Computed values

- the gas-phase ion-pair formation e⁻ + Sc(tBu)Cl2 → Sc(tBu)Cl⁺ + Cl⁻ + e⁻: CCSD(T)//ωB97X-D3(BJ) (remark: not checked against measurements) thermodynamic threshold energy at 0 K 7.68 eV
- bare α-Al2O3(1-102), surface O atom (bonded to H and 3 Al; donating an H bond to S; 0.1 Å above the adsorbate-free surface's top heavy atom) beside reacted H2S (split into SH (on Al) and H (on O)), coverage 0.82 per nm²: r2SCAN on r2SCAN+rVV10 geometries (remark: other products may be lower) Bader charge on O in the ground state -1.55 e, O Bader charge (core-hole state, incl. hole charge) -0.96 e
- cubic RuSi (Pm3̄m), interstitial Br diffusion, via kick-out of Si by Br, p(HBr) = p(H₂) = 1 bar, assuming the dilute limit and no compound formation: RPBE + harmonic transition-state theory on rescaled r2SCAN geometries and vibrations (remark: not checked against measurements; the small cell strains the interstitial, raising its energy; the small cell strains the saddle, raising its energy; one saddle of the network is mostly a move of host atoms, with an assumed prefactor; the barrier differs much at the rougher settings that chose the path) log10 permeability in atoms/(m·s) at 100 °C -142.3, log10 permeability in atoms/(m·s) at 400 °C -71.2, log10 permeability in atoms/(m·s) at 800 °C -38.2
- Sn/Pt(111) (single adatom, B step, triangular microfacet): RPBE (remark: the same calculation in r2SCAN+rVV10 missed its lab check on barriers; the program warned about an electronic state) ledge diffusion barrier, hopping at the foot of the step 0.303 eV, descent saddle-point energy for the hop mechanism, relative to the upper-edge adsorption site 0.398 eV, ΔEES for the hopping mechanism, ETS(descent) − ETS(terrace) 0.311 eV, interlayer diffusion barrier by the exchange (push-out) mechanism, from the upper step edge 0.706 eV, ΔEES for the exchange mechanism, ETS(descent) − ETS(terrace) 0.619 eV